Calculated properties

CoNiAl<sub>2</sub> in P4/mmm, no. 123 / LDA (remark: doubtful) / excess enthalpy over a mechanical mixture of Pm-3m CoAl and Pm-3m NiAl 20.08 meV per atom / polycrystalline shear modulus in the Voigt-Reuss-Hill approximation 76.36 GPa / polycrystalline Young's modulus (Hill) 202.7 GPa / Voigt-Reuss-Hill Poisson ratio ν<sub>VRH</sub> 0.327 / polycrystalline longitudinal sound velocity 6.800 km/s / shear sound speed (polycrystalline) 3.445 km/s